LiYCl4 (I41/a) / HSE06 / calculated band-gap energy: 5.94 eV
KNaPt(CN)4·3H2O (Cc) / r2SCAN+rVV10 / formation energy from the elements: -0.61 eV atom⁻¹